Relaxed structures from a DFT study of Ni at the Σ11 (332)[1-10] symmetric tilt grain boundary in fcc Cu

They can include metastable forms and reference structures, such as a clean host or a free molecule. Learned potentials proposed many of the starting structures, and made any amorphous part.

A periodic cell (Cu247Ni), relaxed in r2SCAN with the first 40 atoms held:
248
Lattice="10.1135 0 0 5.0567 11.8591 0 0 0 24.1077" pbc="T T T"
Cu 1.264 0.145 0.593
Cu 3.793 0.145 0.593
Cu 6.321 0.145 0.593
Cu 8.849 0.145 0.593
Cu 2.528 2.314 0.646
Cu 5.057 2.314 0.646
Cu 7.585 2.314 0.646
Cu 10.113 2.314 0.646
Cu 3.793 4.415 1.07
Cu 6.321 4.415 1.07
Cu 8.849 4.415 1.07
Cu 11.377 4.415 1.07
Cu 5.057 6.715 1.414
Cu 7.585 6.715 1.414
Cu 10.113 6.715 1.414
Cu 12.641 6.715 1.414
Cu 6.321 8.959 1.498
Cu 8.849 8.959 1.498
Cu 11.377 8.959 1.498
Cu 13.906 8.959 1.498
Cu 3.793 3.03 22.609
Cu 6.321 3.03 22.609
Cu 8.849 3.03 22.609
Cu 11.377 3.03 22.609
Cu 2.528 0.786 22.694
Cu 5.057 0.786 22.694
Cu 7.585 0.786 22.694
Cu 10.113 0.786 22.694
Cu 6.321 10.344 23.037
Cu 8.849 10.344 23.037
Cu 11.377 10.344 23.037
Cu 13.906 10.344 23.037
Cu 3.793 6.074 23.515
Cu 6.321 6.074 23.515
Cu 8.849 6.074 23.515
Cu 11.377 6.074 23.515
Cu 5.057 8.244 23.462
Cu 7.585 8.244 23.462
Cu 10.113 8.244 23.462
Cu 12.641 8.244 23.462
Cu 5.056 10.946 2.365
Cu 7.585 10.946 2.365
Cu 10.113 10.946 2.365
Cu 12.642 10.946 2.365
Cu 1.264 1.306 2.698
Cu 3.792 1.307 2.698
Cu 6.321 1.307 2.698
Cu 8.849 1.307 2.698
Cu 2.527 3.451 2.986
Cu 5.056 3.451 2.986
Cu 7.584 3.451 2.986
Cu 10.112 3.451 2.986
Cu 3.792 5.652 3.298
Cu 6.32 5.652 3.298
Cu 8.849 5.652 3.297
Cu 11.377 5.652 3.297
Cu 5.056 7.884 3.578
Cu 7.584 7.884 3.578
Cu 10.113 7.884 3.578
Cu 12.641 7.885 3.578
Cu 6.319 9.937 4.189
Cu 8.847 9.936 4.189
Cu 11.376 9.936 4.188
Cu 13.904 9.937 4.189
Cu 2.526 0.229 4.616
Cu 5.054 0.229 4.616
Cu 7.583 0.229 4.616
Cu 10.111 0.229 4.616
Cu 1.262 2.41 4.92
Cu 3.791 2.41 4.92
Cu 6.319 2.41 4.922
Cu 8.847 2.41 4.92
Cu 2.527 4.594 5.212
Cu 5.055 4.594 5.212
Cu 7.584 4.594 5.212
Cu 10.112 4.594 5.212
Cu 3.792 6.788 5.521
Cu 6.32 6.788 5.521
Cu 8.849 6.788 5.521
Cu 11.377 6.788 5.519
Cu 5.056 8.899 6.03
Cu 7.584 8.899 6.031
Cu 10.113 8.897 6.029
Cu 12.64 8.897 6.029
Cu 6.32 11.011 6.543
Cu 8.848 11.008 6.539
Cu 11.376 11.008 6.537
Cu 13.905 11.008 6.539
Cu 2.529 1.342 6.843
Cu 5.056 1.342 6.845
Cu 7.585 1.342 6.845
Cu 10.112 1.342 6.843
Cu 3.793 3.525 7.136
Cu 6.322 3.525 7.135
Cu 8.851 3.525 7.136
Cu 11.378 3.525 7.134
Cu 2.529 5.709 7.44
Cu 5.058 5.708 7.441
Cu 7.586 5.708 7.441
Cu 10.114 5.709 7.44
Cu 3.792 7.861 7.871
Cu 6.32 7.861 7.872
Cu 8.848 7.861 7.871
Cu 11.377 7.861 7.871
Cu 5.056 9.915 8.484
Cu 7.583 9.915 8.485
Cu 10.112 9.912 8.481
Cu 12.641 9.912 8.481
Cu 1.263 0.296 8.767
Cu 3.791 0.284 8.76
Cu 6.32 0.283 8.76
Cu 8.848 0.284 8.76
Cu 2.525 2.482 9.071
Cu 5.056 2.483 9.07
Cu 7.586 2.482 9.07
Cu 10.117 2.481 9.072
Cu 3.791 4.627 9.354
Cu 6.32 4.627 9.356
Cu 8.849 4.627 9.354
Cu 11.377 4.628 9.353
Cu 5.053 6.849 9.695
Cu 7.583 6.849 9.694
Cu 10.11 6.85 9.694
Cu 12.639 6.85 9.694
Cu 3.791 8.841 10.56
Cu 6.316 8.838 10.562
Cu 8.842 8.842 10.56
Cu 11.373 8.837 10.563
Cu 5.06 11.094 10.647
Cu 7.576 11.095 10.647
Cu 10.108 11.082 10.645
Cu 12.64 11.082 10.644
Ni 1.266 1.522 10.962
Cu 3.78 1.519 10.984
Cu 6.322 1.518 10.986
Cu 8.865 1.518 10.985
Cu 2.52 3.605 11.396
Cu 5.054 3.616 11.404
Cu 7.584 3.615 11.404
Cu 10.118 3.604 11.396
Cu 3.786 5.78 11.46
Cu 6.317 5.785 11.46
Cu 8.848 5.779 11.46
Cu 11.373 5.779 11.459
Cu 8.846 11.726 12.649
Cu 11.374 11.72 12.649
Cu 13.901 11.724 12.649
Cu 6.317 11.761 12.642
Cu 5.058 9.562 12.7
Cu 7.578 9.563 12.7
Cu 10.109 9.552 12.702
Cu 12.64 9.551 12.702
Cu 11.373 7.447 13.115
Cu 3.791 7.451 13.113
Cu 6.317 7.453 13.114
Cu 8.843 7.451 13.113
Cu 1.262 2.876 13.511
Cu 3.791 2.898 13.539
Cu 6.319 2.901 13.545
Cu 8.847 2.899 13.54
Cu 2.523 5.14 13.462
Cu 5.052 5.146 13.463
Cu 7.581 5.146 13.463
Cu 10.11 5.139 13.462
Cu 2.527 0.92 14.424
Cu 5.055 0.919 14.421
Cu 7.581 0.919 14.421
Cu 10.108 0.92 14.424
Cu 6.318 10.561 14.741
Cu 8.847 10.557 14.75
Cu 11.375 10.556 14.752
Cu 13.902 10.556 14.751
Cu 5.054 8.412 15.033
Cu 7.582 8.413 15.033
Cu 10.111 8.409 15.034
Cu 12.638 8.409 15.034
Cu 3.788 6.21 15.344
Cu 6.317 6.212 15.344
Cu 8.846 6.21 15.343
Cu 11.374 6.207 15.344
Cu 2.525 3.971 15.62
Cu 5.054 3.976 15.624
Cu 7.585 3.976 15.625
Cu 10.114 3.971 15.621
Cu 1.263 1.925 16.246
Cu 3.792 1.926 16.244
Cu 6.319 1.927 16.244
Cu 8.847 1.926 16.244
Cu 5.056 11.632 16.667
Cu 7.584 11.632 16.667
Cu 10.113 11.633 16.67
Cu 12.64 11.633 16.67
Cu 6.321 9.452 16.968
Cu 8.85 9.451 16.97
Cu 11.377 9.45 16.971
Cu 13.905 9.451 16.971
Cu 5.054 7.269 17.26
Cu 7.583 7.269 17.26
Cu 10.112 7.267 17.26
Cu 12.639 7.267 17.261
Cu 3.791 5.075 17.567
Cu 6.32 5.075 17.566
Cu 8.849 5.075 17.567
Cu 11.377 5.074 17.567
Cu 2.527 2.966 18.082
Cu 5.055 2.967 18.082
Cu 7.584 2.967 18.082
Cu 10.112 2.966 18.082
Cu 1.262 0.854 18.59
Cu 3.79 0.854 18.589
Cu 6.318 0.855 18.59
Cu 8.847 0.854 18.589
Cu 5.056 10.52 18.894
Cu 7.584 10.52 18.894
Cu 10.112 10.519 18.896
Cu 12.64 10.519 18.896
Cu 3.789 8.336 19.185
Cu 6.318 8.337 19.185
Cu 8.846 8.336 19.185
Cu 11.375 8.336 19.186
Cu 5.054 6.156 19.489
Cu 7.583 6.156 19.489
Cu 10.111 6.156 19.49
Cu 12.639 6.156 19.49
Cu 3.791 4.006 19.922
Cu 6.319 4.006 19.921
Cu 8.848 4.006 19.921
Cu 11.376 4.006 19.922
Cu 2.527 1.953 20.53
Cu 5.055 1.953 20.531
Cu 7.584 1.953 20.53
Cu 10.112 1.953 20.53
Cu 6.321 11.579 20.811
Cu 8.849 11.579 20.81
Cu 11.378 11.579 20.811
Cu 13.906 11.579 20.81
Cu 5.056 9.379 21.12
Cu 7.585 9.379 21.12
Cu 10.113 9.378 21.121
Cu 12.641 9.378 21.121
Cu 3.792 7.235 21.409
Cu 6.321 7.235 21.408
Cu 8.849 7.235 21.409
Cu 11.377 7.235 21.409
Cu 2.528 5.016 21.744
Cu 5.056 5.017 21.744
Cu 7.585 5.017 21.744
Cu 10.113 5.016 21.744

A slab (Cu247Ni), relaxed in r2SCAN with the first 40 atoms held:
248
Lattice="10.1135 0 0 5.0567 11.8591 0 0 0 36.2" pbc="T T F"
Cu 3.795 3.041 16.538
Cu 6.323 3.041 16.538
Cu 8.852 3.041 16.538
Cu 11.379 3.041 16.538
Cu 2.531 0.816 16.65
Cu 5.059 0.816 16.65
Cu 7.587 0.816 16.65
Cu 10.115 0.816 16.65
Cu 6.323 10.397 17.02
Cu 8.852 10.397 17.02
Cu 11.379 10.397 17.02
Cu 13.908 10.397 17.02
Cu 3.795 6.149 17.54
Cu 6.323 6.149 17.54
Cu 8.852 6.149 17.54
Cu 11.379 6.149 17.54
Cu 5.059 8.313 17.496
Cu 7.587 8.313 17.496
Cu 10.115 8.313 17.496
Cu 12.644 8.313 17.496
Cu 1.266 0.22 18.663
Cu 3.795 0.22 18.663
Cu 6.323 0.22 18.663
Cu 8.852 0.22 18.663
Cu 2.531 2.384 18.707
Cu 5.059 2.384 18.707
Cu 7.587 2.384 18.707
Cu 10.115 2.384 18.707
Cu 3.795 4.467 19.183
Cu 6.323 4.467 19.183
Cu 8.852 4.467 19.183
Cu 11.379 4.467 19.183
Cu 5.059 6.745 19.553
Cu 7.587 6.745 19.553
Cu 10.115 6.745 19.553
Cu 12.644 6.745 19.553
Cu 6.323 8.971 19.665
Cu 8.852 8.971 19.665
Cu 11.379 8.971 19.665
Cu 13.908 8.971 19.665
Cu 6.32 11.563 6.494
Cu 8.848 11.563 6.494
Cu 11.377 11.563 6.494
Cu 13.905 11.563 6.494
Cu 5.056 9.448 6.796
Cu 7.584 9.448 6.796
Cu 10.113 9.448 6.796
Cu 12.641 9.448 6.796
Cu 3.792 7.311 7.146
Cu 6.32 7.311 7.146
Cu 8.849 7.311 7.146
Cu 11.377 7.311 7.146
Cu 2.528 5.165 7.498
Cu 5.056 5.165 7.498
Cu 7.584 5.165 7.498
Cu 10.113 5.165 7.498
Cu 3.792 3.02 7.849
Cu 6.321 3.02 7.849
Cu 8.849 3.02 7.849
Cu 11.377 3.02 7.849
Cu 2.528 0.906 8.238
Cu 5.056 0.906 8.238
Cu 7.585 0.906 8.238
Cu 10.113 0.906 8.238
Cu 6.322 10.574 8.7
Cu 8.85 10.574 8.7
Cu 11.378 10.574 8.7
Cu 13.907 10.574 8.7
Cu 5.058 8.39 9.038
Cu 7.586 8.39 9.037
Cu 10.114 8.39 9.037
Cu 12.643 8.39 9.038
Cu 3.793 6.219 9.392
Cu 6.322 6.219 9.392
Cu 8.85 6.219 9.392
Cu 11.378 6.219 9.392
Cu 2.53 4.052 9.754
Cu 5.059 4.052 9.754
Cu 7.587 4.052 9.754
Cu 10.115 4.052 9.754
Cu 1.267 1.911 10.167
Cu 3.795 1.911 10.167
Cu 6.323 1.911 10.167
Cu 8.852 1.911 10.167
Cu 5.06 11.649 10.591
Cu 7.589 11.649 10.59
Cu 10.117 11.649 10.59
Cu 12.645 11.649 10.59
Cu 6.324 9.474 10.936
Cu 8.853 9.474 10.935
Cu 11.381 9.474 10.935
Cu 13.91 9.474 10.935
Cu 5.06 7.298 11.287
Cu 7.589 7.298 11.287
Cu 10.117 7.298 11.287
Cu 12.645 7.298 11.287
Cu 3.796 5.125 11.654
Cu 6.324 5.125 11.654
Cu 8.853 5.125 11.654
Cu 11.381 5.125 11.654
Cu 2.53 2.976 12.062
Cu 5.058 2.975 12.062
Cu 7.587 2.976 12.062
Cu 10.115 2.976 12.062
Cu 1.265 0.861 12.523
Cu 3.793 0.861 12.523
Cu 6.321 0.861 12.523
Cu 8.85 0.861 12.523
Cu 5.057 10.546 12.851
Cu 7.585 10.546 12.85
Cu 10.113 10.546 12.85
Cu 12.642 10.546 12.85
Cu 3.792 8.378 13.187
Cu 6.32 8.378 13.187
Cu 8.849 8.378 13.187
Cu 11.377 8.378 13.187
Cu 5.057 6.207 13.545
Cu 7.585 6.207 13.545
Cu 10.113 6.207 13.545
Cu 12.642 6.207 13.545
Cu 3.793 4.03 13.945
Cu 6.322 4.029 13.945
Cu 8.85 4.03 13.945
Cu 11.379 4.03 13.945
Cu 2.53 1.956 14.467
Cu 5.058 1.956 14.467
Cu 7.586 1.956 14.467
Cu 10.115 1.956 14.467
Cu 6.323 11.605 14.767
Cu 8.851 11.605 14.766
Cu 11.379 11.605 14.766
Cu 13.908 11.606 14.766
Cu 5.058 9.427 15.109
Cu 7.587 9.427 15.109
Cu 10.115 9.427 15.109
Cu 12.644 9.428 15.109
Cu 3.795 7.3 15.439
Cu 6.323 7.301 15.439
Cu 8.852 7.3 15.439
Cu 11.38 7.3 15.439
Cu 2.531 5.068 15.776
Cu 5.059 5.069 15.775
Cu 7.587 5.069 15.776
Cu 10.116 5.069 15.775
Cu 5.059 10.998 20.428
Cu 7.587 10.998 20.427
Cu 10.116 10.998 20.427
Cu 12.644 10.998 20.427
Cu 1.267 1.372 20.765
Cu 3.794 1.371 20.764
Cu 6.323 1.37 20.764
Cu 8.852 1.371 20.764
Cu 2.53 3.498 21.094
Cu 5.059 3.497 21.094
Cu 7.587 3.497 21.094
Cu 10.116 3.498 21.094
Cu 3.795 5.676 21.437
Cu 6.323 5.675 21.437
Cu 8.851 5.675 21.437
Cu 11.38 5.676 21.438
Cu 5.058 7.884 21.736
Cu 7.587 7.885 21.736
Cu 10.115 7.884 21.736
Cu 12.643 7.885 21.736
Cu 6.322 9.959 22.258
Cu 8.851 9.959 22.257
Cu 11.379 9.959 22.256
Cu 13.907 9.959 22.257
Cu 2.528 0.277 22.658
Cu 5.057 0.277 22.657
Cu 7.586 0.277 22.657
Cu 10.114 0.278 22.658
Cu 3.792 2.448 23.016
Cu 6.321 2.448 23.015
Cu 8.85 2.448 23.015
Cu 1.265 2.452 23.021
Cu 2.529 4.616 23.354
Cu 5.058 4.616 23.352
Cu 7.587 4.616 23.352
Cu 10.115 4.616 23.354
Cu 3.792 6.788 23.683
Cu 6.323 6.789 23.68
Cu 8.853 6.788 23.683
Cu 11.379 6.789 23.682
Cu 5.059 8.904 24.14
Cu 7.588 8.904 24.14
Cu 10.116 8.905 24.139
Cu 12.644 8.905 24.139
Cu 6.325 11.054 24.549
Cu 8.853 11.054 24.548
Cu 11.382 11.056 24.549
Cu 13.911 11.054 24.548
Cu 2.532 1.37 24.915
Cu 5.06 1.368 24.915
Cu 7.59 1.368 24.915
Cu 10.119 1.37 24.916
Cu 3.797 3.543 25.265
Cu 6.325 3.543 25.267
Cu 8.853 3.543 25.265
Cu 11.382 3.554 25.281
Cu 2.524 5.712 25.62
Cu 5.058 5.716 25.612
Cu 7.591 5.716 25.611
Cu 10.125 5.712 25.62
Cu 3.793 7.837 26.033
Cu 6.324 7.837 26.034
Cu 8.854 7.836 26.033
Cu 11.38 7.839 26.032
Cu 5.059 9.978 26.448
Cu 7.587 9.978 26.447
Cu 10.115 9.979 26.447
Cu 12.644 9.979 26.447
Cu 1.265 0.288 26.809
Cu 3.791 0.29 26.809
Cu 6.322 0.289 26.81
Cu 8.852 0.29 26.809
Cu 2.523 2.467 27.16
Cu 5.055 2.461 27.163
Cu 7.589 2.461 27.163
Cu 10.121 2.467 27.16
Cu 3.781 4.642 27.498
Cu 6.321 4.642 27.501
Cu 8.861 4.641 27.498
Ni 11.378 4.644 27.516
Cu 5.055 6.83 27.96
Cu 7.585 6.83 27.96
Cu 10.117 6.819 27.953
Cu 12.636 6.819 27.953
Cu 8.851 8.941 28.348
Cu 11.377 8.94 28.348
Cu 13.904 8.941 28.348
Cu 6.321 8.944 28.352
Cu 5.056 11.09 28.702
Cu 7.584 11.09 28.702
Cu 10.113 11.088 28.701
Cu 12.641 11.088 28.701
Cu 1.263 1.375 29.053
Cu 3.79 1.379 29.053
Cu 6.32 1.379 29.053
Cu 8.85 1.379 29.052
Cu 2.524 3.52 29.385
Cu 5.054 3.515 29.403
Cu 7.585 3.515 29.403
Cu 10.115 3.52 29.385
Cu 3.798 5.632 29.702
Cu 6.32 5.631 29.706
Cu 8.842 5.631 29.702
Cu 11.376 5.627 29.695

A slab (Cu247Ni), relaxed in r2SCAN with the first 40 atoms held:
248
Lattice="10.1135 0 0 5.0567 11.8591 0 0 0 36.2" pbc="T T F"
Cu 3.795 3.041 16.538
Cu 6.323 3.041 16.538
Cu 8.852 3.041 16.538
Cu 11.379 3.041 16.538
Cu 2.531 0.816 16.65
Cu 5.059 0.816 16.65
Cu 7.587 0.816 16.65
Cu 10.115 0.816 16.65
Cu 6.323 10.397 17.02
Cu 8.852 10.397 17.02
Cu 11.379 10.397 17.02
Cu 13.908 10.397 17.02
Cu 3.795 6.149 17.54
Cu 6.323 6.149 17.54
Cu 8.852 6.149 17.54
Cu 11.379 6.149 17.54
Cu 5.059 8.313 17.496
Cu 7.587 8.313 17.496
Cu 10.115 8.313 17.496
Cu 12.644 8.313 17.496
Cu 1.266 0.22 18.663
Cu 3.795 0.22 18.663
Cu 6.323 0.22 18.663
Cu 8.852 0.22 18.663
Cu 2.531 2.384 18.707
Cu 5.059 2.384 18.707
Cu 7.587 2.384 18.707
Cu 10.115 2.384 18.707
Cu 3.795 4.467 19.183
Cu 6.323 4.467 19.183
Cu 8.852 4.467 19.183
Cu 11.379 4.467 19.183
Cu 5.059 6.745 19.553
Cu 7.587 6.745 19.553
Cu 10.115 6.745 19.553
Cu 12.644 6.745 19.553
Cu 6.323 8.971 19.665
Cu 8.852 8.971 19.665
Cu 11.379 8.971 19.665
Cu 13.908 8.971 19.665
Cu 6.319 11.562 6.494
Cu 8.848 11.562 6.494
Cu 11.376 11.562 6.494
Cu 13.904 11.562 6.494
Cu 5.055 9.447 6.795
Cu 7.584 9.447 6.795
Cu 10.112 9.447 6.796
Cu 12.64 9.447 6.795
Cu 3.791 7.31 7.146
Cu 6.32 7.31 7.146
Cu 8.848 7.31 7.146
Cu 11.376 7.31 7.146
Cu 2.527 5.164 7.498
Cu 5.055 5.164 7.498
Cu 7.584 5.164 7.498
Cu 10.112 5.164 7.498
Cu 3.792 3.02 7.849
Cu 6.32 3.02 7.849
Cu 8.848 3.02 7.849
Cu 11.377 3.02 7.849
Cu 2.527 0.905 8.238
Cu 5.056 0.905 8.237
Cu 7.584 0.905 8.237
Cu 10.112 0.905 8.238
Cu 6.321 10.574 8.7
Cu 8.849 10.574 8.7
Cu 11.377 10.574 8.7
Cu 13.906 10.574 8.7
Cu 5.057 8.39 9.037
Cu 7.586 8.39 9.038
Cu 10.114 8.39 9.037
Cu 12.642 8.39 9.037
Cu 3.792 6.218 9.392
Cu 6.321 6.218 9.392
Cu 8.849 6.218 9.392
Cu 11.378 6.218 9.392
Cu 2.529 4.051 9.754
Cu 5.058 4.051 9.754
Cu 7.586 4.052 9.754
Cu 10.115 4.051 9.754
Cu 1.266 1.91 10.167
Cu 3.794 1.91 10.166
Cu 6.323 1.911 10.166
Cu 8.851 1.91 10.167
Cu 5.06 11.649 10.59
Cu 7.588 11.649 10.59
Cu 10.116 11.649 10.59
Cu 12.645 11.649 10.59
Cu 6.324 9.473 10.935
Cu 8.852 9.473 10.936
Cu 11.381 9.473 10.935
Cu 13.909 9.473 10.935
Cu 5.06 7.297 11.287
Cu 7.588 7.297 11.287
Cu 10.117 7.298 11.287
Cu 12.645 7.298 11.286
Cu 3.795 5.125 11.654
Cu 6.324 5.125 11.654
Cu 8.852 5.125 11.654
Cu 11.381 5.125 11.654
Cu 2.53 2.975 12.062
Cu 5.058 2.975 12.062
Cu 7.586 2.975 12.062
Cu 10.115 2.975 12.062
Cu 1.264 0.861 12.523
Cu 3.792 0.861 12.523
Cu 6.321 0.861 12.523
Cu 8.849 0.861 12.523
Cu 5.056 10.546 12.85
Cu 7.585 10.546 12.851
Cu 10.113 10.546 12.85
Cu 12.641 10.546 12.85
Cu 3.791 8.378 13.187
Cu 6.32 8.378 13.187
Cu 8.848 8.378 13.187
Cu 11.377 8.378 13.187
Cu 5.056 6.207 13.545
Cu 7.584 6.207 13.545
Cu 10.113 6.207 13.545
Cu 12.641 6.207 13.545
Cu 3.793 4.03 13.945
Cu 6.322 4.029 13.945
Cu 8.85 4.029 13.945
Cu 11.378 4.03 13.945
Cu 2.529 1.956 14.467
Cu 5.057 1.956 14.467
Cu 7.586 1.956 14.467
Cu 10.114 1.956 14.467
Cu 6.323 11.605 14.767
Cu 8.851 11.605 14.766
Cu 11.379 11.605 14.767
Cu 13.908 11.605 14.767
Cu 5.058 9.427 15.109
Cu 7.587 9.427 15.109
Cu 10.115 9.427 15.109
Cu 12.643 9.427 15.109
Cu 3.795 7.3 15.439
Cu 6.323 7.3 15.439
Cu 8.851 7.3 15.439
Cu 11.38 7.301 15.439
Cu 2.53 5.069 15.775
Cu 5.059 5.069 15.776
Cu 7.587 5.069 15.776
Cu 10.116 5.069 15.775
Cu 5.059 10.998 20.428
Cu 7.587 10.999 20.427
Cu 10.116 10.998 20.427
Cu 12.644 10.998 20.427
Cu 1.267 1.371 20.765
Cu 3.795 1.371 20.764
Cu 6.323 1.371 20.764
Cu 8.852 1.371 20.764
Cu 2.53 3.498 21.094
Cu 5.058 3.498 21.095
Cu 7.587 3.498 21.095
Cu 10.115 3.498 21.094
Cu 3.795 5.676 21.437
Cu 6.323 5.676 21.437
Cu 8.851 5.676 21.437
Cu 11.38 5.676 21.437
Cu 5.059 7.886 21.735
Cu 7.586 7.886 21.735
Cu 10.115 7.886 21.735
Cu 12.644 7.885 21.735
Cu 6.322 9.962 22.26
Cu 8.85 9.959 22.257
Cu 11.379 9.959 22.257
Cu 13.908 9.959 22.257
Cu 2.529 0.278 22.658
Cu 5.057 0.278 22.657
Cu 7.586 0.278 22.657
Cu 10.114 0.277 22.659
Cu 1.264 2.448 23.017
Cu 3.79 2.447 23.018
Cu 6.321 2.447 23.016
Cu 8.851 2.447 23.018
Cu 2.529 4.617 23.352
Cu 5.058 4.616 23.354
Cu 7.586 4.616 23.353
Cu 10.114 4.617 23.352
Cu 3.794 6.791 23.68
Cu 6.322 6.791 23.681
Cu 8.85 6.791 23.68
Cu 11.379 6.793 23.681
Cu 5.06 8.907 24.14
Cu 7.587 8.907 24.14
Cu 10.115 8.906 24.14
Cu 12.645 8.906 24.14
Cu 8.854 11.055 24.546
Cu 11.382 11.055 24.548
Cu 13.909 11.055 24.545
Cu 6.325 11.063 24.556
Cu 2.525 1.362 24.922
Cu 5.059 1.367 24.915
Cu 7.591 1.367 24.915
Cu 10.125 1.362 24.922
Cu 3.795 3.542 25.267
Cu 6.325 3.542 25.268
Cu 8.855 3.541 25.267
Cu 11.381 3.543 25.264
Cu 2.532 5.719 25.612
Cu 5.06 5.718 25.613
Cu 7.588 5.718 25.613
Cu 10.117 5.719 25.612
Cu 3.796 7.842 26.035
Cu 6.323 7.841 26.036
Cu 8.85 7.842 26.035
Cu 11.38 7.842 26.036
Cu 5.064 9.99 26.443
Cu 7.581 9.991 26.443
Cu 10.113 9.984 26.446
Cu 12.646 9.983 26.446
Ni 1.264 0.286 26.813
Cu 3.782 0.29 26.805
Cu 6.321 0.288 26.808
Cu 8.86 0.288 26.805
Cu 2.523 2.449 27.158
Cu 10.119 2.449 27.158
Cu 5.056 2.457 27.163
Cu 7.587 2.457 27.163
Cu 3.79 4.638 27.501
Cu 6.32 4.64 27.502
Cu 8.851 4.638 27.501
Cu 11.377 4.638 27.499
Cu 5.055 6.832 27.964
Cu 7.585 6.832 27.964
Cu 10.112 6.832 27.963
Cu 12.641 6.832 27.963
Cu 6.32 8.945 28.347
Cu 11.377 8.949 28.349
Cu 13.906 8.95 28.349
Cu 8.847 8.95 28.348
Cu 5.059 11.097 28.682
Cu 7.58 11.097 28.682
Cu 10.11 11.093 28.7
Cu 12.642 11.093 28.7
Cu 1.262 1.375 29.034
Cu 3.795 1.379 29.053
Cu 6.319 1.378 29.054
Cu 8.844 1.379 29.053
Cu 2.525 3.51 29.402
Cu 5.054 3.514 29.405
Cu 7.584 3.514 29.405
Cu 10.113 3.51 29.402
Cu 3.79 5.627 29.706
Cu 6.319 5.629 29.707
Cu 8.848 5.627 29.706
Cu 11.376 5.626 29.703
